fluorinated β-Ga2O3(010), with 11.6 F per nm², ligand transfer F* + SiF3Cl → Cl* + SiF4, which hands Cl to a top Ga atom (originally bonded to 3 F and 2 O), 1.37 nm² cell by transition-state theory on HSE06-D3(BJ)//r2SCAN+rVV10 (remark: r2SCAN+rVV10 missed its lab check on barriers; the barrier may be largely the molecule's release from another site; the surface is metastable, as it has a lower form) => log10 of the pseudo-first-order rate constant in s⁻¹ per free site, from the gas at 1 Torr and 150 °C 2.6, log10 of the pseudo-first-order rate constant in s⁻¹ per free site, from the gas at 1 Torr and 250 °C 2.1, log10 of the pseudo-first-order rate constant in s⁻¹ per free site, from the gas at 1 Torr and 350 °C 1.8, log10 of the first-order rate constant in s⁻¹ for reaction of the adsorbed reactant at 150 °C 7.0, log10 of the first-order rate constant in s⁻¹ for reaction of the adsorbed reactant at 250 °C 8.1, log10 of the first-order rate constant in s⁻¹ for reaction of the adsorbed reactant at 350 °C 8.8
amorphous indium-gallium oxide (1:5 In:Ga), O atom (bonded to 1 In and 2 Ga at 1.84 to 2.07 Å), defect-free, quenched sample 4 by LAK on r2SCAN geometries (remark: such values missed their lab check; a learned potential made the glass) => oxygen-17 quadrupolar coupling C_Q 4.39 MHz
amorphous gallium-zinc oxide (1:2 Ga:Zn), O atom (bonded to 3 Ga; 2.02 Å from the defect) at an O vacancy (charge 0; the missing O was bonded to 3 Ga; nearest metals Ga at 1.4 Å, Ga at 1.7 Å, Ga at 2.4 Å, Zn at 3.4 Å and Zn at 3.7 Å) by r2SCAN (remark: such values missed their lab check; a learned potential made the glass; includes a lasting rearrangement of the glass) => oxygen-17 quadrupolar coupling C_Q 5.45 MHz, electric-field-gradient (EFG) asymmetry η 0.31
the reaction CH3CH* → CH2CH* + H* on Si/Ti-terminated Ti5Si3(0001) by optB88-vdW//rev-vdW-DF2 (remark: not checked against measurements; the program warned about an electronic state) => reaction energy for separately adsorbed reactants and products -0.98 eV
cubic GaP, interstitial boron atom (Bᵢ) by DD-RSH-CAM (remark: a lower state may be missing; a further charge may be stable; this method missed its lab check) => minimum stable charge state -1 e
bare m-HfO₂(001) surface, N atom (bonded to 2 C and Hf, and to Hf of the surface; one of 2 alike) of intact adsorbed Hf(NMe2)4, coverage 0.95 per nm² by r2SCAN ΔSCF on r2SCAN+rVV10 geometries (remark: not checked against measurements; the surface is metastable, as it has a lower form; partly dissociated, with a bond stretched by over 18%; includes a rearrangement of the slab) => N 1s XPS chemical shift vs. N bonded to 2 C and one Hf in gaseous tetrakis(dimethylamido)hafnium 0.22 eV, initial-state contribution to ΔCEBE(N 1s) w.r.t. N bonded to 2 C and Hf in an isolated Hf(NMe2)4 molecule 1.37 eV, core-hole screening contribution to the N 1s core-level shift with respect to N bound to 2 C and Hf in gas-phase TDMAH -1.15 eV
Ru(0001), with a quarter layer of O in hcp hollows (2×2), C atom (bonded to 3 H and C; one of 3 alike) of intact adsorbed (2,4-dimethylpentadienyl)(ethylcyclopentadienyl)ruthenium, coverage 0.99 per nm² by r2SCAN ΔSCF on r2SCAN+rVV10 geometries (remark: not checked against measurements; the hole is probably overscreened in this small cell) => core-level C 1s binding-energy shift (relative to C bonded to 3 H and C in gaseous Ru(EtCp)(dmpd), C-C 1.50 Å, after adding the adsorbate-free surface's work function) -0.15 eV, final-state (screening) part of the C 1s shift (relative to C bonded to 3 H and C in gaseous Ru(EtCp)(dmpd), C-C 1.50 Å, after adding the adsorbate-free surface's work function) -1.70 eV
elementary step AlH(CH₃)₂* → Al(CH₃)₂* + H* on the Al-terminated (110) surface of Al₃Ti at a preadsorbed Al coverage of 17.1 nm⁻², 1.4 nm² cell by harmonic transition-state theory on rev-vdW-DF2 (remark: this method missed its lab check on clean surfaces' barriers) => decadic logarithm of the forward rate coefficient in s⁻¹ at 200 °C 8.1, decadic logarithm of the forward rate coefficient in s⁻¹ at 300 °C 8.9, decadic logarithm of the forward rate coefficient in s⁻¹ at 400 °C 9.4, 300 °C reverse rate constant per site at unit coverages, log10(k/s⁻¹) 10.6, log10 of the reaction probability per incident gas molecule at 300 °C 0.0
C-type Sc₂O₃, fluorine substituting for oxygen neighboring fluorine substituting for oxygen (FO–FO), charge -2, atom: Sc with 4 O at 2.05 to 2.27 Å and 1 F at 2.13 Å, 1.9 Å from the defect by PBEsol ΔSCF on r2SCAN geometries (remark: such values missed their lab check, which had only other elements) => scandium 2p core-electron binding energy minus its value at the same site in the defect-free lattice -2.70 eV, Sc 2p BE shift referenced to the mean over Sc sites in the pristine host -2.72 eV
orthorhombic Sb₂Se₃ in Pnma, interstitial hydrogen atom (Hᵢ), with the pure elements as reservoirs by HSE06 (remark: a lower state may be missing; not checked against measurements) => midgap formation energy 0.34 eV, preferred defect charge q with the electron chemical potential at mid-gap 1 e, formation energy E_f of the defect with charge +1 for a Fermi level at the top of the valence band -0.38 eV, formation energy E_f of the defect with charge -1 for a Fermi level at the top of the valence band 1.69 eV
bare Cu(100), surface Cu atom (bonded to 12 Cu, and to N of the adsorbate; 1.7 Å below the adsorbate-free surface's top heavy atom) beside adsorbed atomic N, coverage 0.99 per nm² by r2SCAN on r2SCAN+rVV10 geometries => Cu Bader charge (ground state) 0.15 e, final-state Bader charge of Cu, including the core-hole charge 0.67 e
non-crystalline In–Ga–Zn oxide with [In]:[Ga]:[Zn] = 1:1:2, H atom (of a hydroxyl; nearest O at 1.006 and 1.57 Å; its O has Ga at 1.87 Å (which has 4 O), In at 2.16 Å (5 O)) at interstitial H (charge +1; as a hydroxyl; nearest metals Ga at 2.5 Å, Zn at 2.6 Å, Ga at 2.7 Å, In at 2.7 Å and In at 2.8 Å) by HSE06 on r2SCAN geometries (remark: such values missed their lab check, which had only other elements; a learned potential made the glass; includes a lasting rearrangement of the glass) => nuclear quadrupole coupling constant C_Q of ²H 0.172 MHz, electric-field-gradient (EFG) asymmetry η 0.09